Computed values

* monoclinic NaNb3O8 [C2/c, monoclinic]: r2SCAN meta-GGA crystal density 4.86 g cm⁻³, energy above the convex hull of competing phases -14 meV/atom, cohesive energy E_c 6.44 eV atom⁻¹